[r2SCAN+rVV10] Sc in place of Hf paired with a vacancy of O at the 180° domain wall on (010) in polar orthorhombic (Pca21) Hf0.5Zr0.5O2, with the tetragonal pattern reversed and the polar layers in register, which is locally Pbca, cations ordered in planes that alternate along c, charge +1, defect at (0, 0, 0) and (0.25, -0.25, 0.25) of the non-polar parent's cell, 3-fold O site, one defect per 53 Å² of wall: shortest bond length of Sc at its most favourable position at the domain wall = 2.00 angstrom, q_Bader(Sc) at the most stable domain-wall site = 2.11 e, smallest Sc bond length, lower-energy domain = 2.00 angstrom, QB(Sc), lower-energy domain = 2.11 e
[r2SCAN+rVV10] Sc in place of Ga paired with a vacancy of N at the 180° domain wall on (21-30) in wurtzite GaN, an IDB* with a kink every 2½ cells, whose step moves those kinks, charge +1, defect at (0.333, 0.667, 0) and (0.333, 0.667, -0.5) of the non-polar parent's cell, one defect per 87 Å² of wall: shortest bond length of Sc at its most favourable position at the domain wall = 2.03 angstrom, q_Bader(Sc) at the most stable domain-wall site = 1.88 e, smallest Sc bond length, lower-energy domain = 2.03 angstrom, QB(Sc), lower-energy domain = 1.83 e
[r2SCAN+rVV10] Sc-on-Ti substitution at the (101) wall between head-to-tail 90° domains in tetragonal PbTiO3, charge -1, defect at (0.5, 0.5, 0.5) of the non-polar parent's cell, one defect per 89 Å² of wall: shortest bond length of Sc at its most favourable position at the domain wall = 2.01 angstrom, q_Bader(Sc) at the most stable domain-wall site = 2.09 e, smallest Sc bond length, lower-energy domain = 1.97 angstrom, QB(Sc), lower-energy domain = 2.08 e
[r2SCAN+rVV10] paired Sc_Al substituents at the 180° DW on (21-30) in wz-AlN, an IDB* with a kink every 2½ cells, whose step moves those kinks, charge 0, defect at (0.333, 0.667, 0) and (-0.333, 0.333, -0.5) of the non-polar parent's cell, one defect per 82 Å² of wall: shortest bond length of Sc at its most favourable position at the domain wall = 2.02 angstrom, q_Bader(Sc) at the most stable domain-wall site = 1.88 e, smallest Sc bond length, lower-energy domain = 2.03 angstrom, QB(Sc), lower-energy domain = 1.88 e
[r2SCAN+rVV10] scandium substituted on the zirconium site at the 180° domain wall on (010) in ferroelectric Pca2_1 ZrO2, with the tetragonal pattern kept and the polar layers in register, charge -1, defect at (0, 0, 0) of the non-polar parent's cell, one defect per 54 Å² of wall: shortest bond length of Sc at its most favourable position at the domain wall = 2.06 angstrom, q_Bader(Sc) at the most stable domain-wall site = 2.14 e, smallest Sc bond length, lower-energy domain = 2.06 angstrom, QB(Sc), lower-energy domain = 2.14 e
[r2SCAN+rVV10] B–Sc pair replacing two host Al atoms at the 180° domain wall lying in the (21-30) plane of wurtzite (P6_3mc) AlN, an IDB* with a kink every 2½ cells, whose step moves those kinks, charge 0, defect at (0.333, 0.667, 0) and (-0.333, 0.333, -0.5) of the non-polar parent's cell, one defect per 82 Å² of wall: smallest Sc bond length, lower-energy domain = 2.03 angstrom, QB(Sc), lower-energy domain = 1.89 e
[r2SCAN+rVV10] Sc_Al–O_N complex at the 180° domain wall lying in the (10-10) plane of wurtzite AlN, the zigzag inversion boundary IDB*, charge +1, defect at (0.333, 0.667, 0) and (0.333, 0.667, -0.5) of the non-polar parent's cell, one defect per 93 Å² of wall: shortest bond length of Sc at its most favourable position at the domain wall = 2.02 angstrom, q_Bader(Sc) at the most stable domain-wall site = 1.89 e, shortest bond length of O at its most favourable position at the domain wall = 1.86 angstrom, q_Bader(O) at the most stable domain-wall site = -1.76 e, smallest Sc bond length, lower-energy domain = 2.01 angstrom, QB(Sc), lower-energy domain = 1.90 e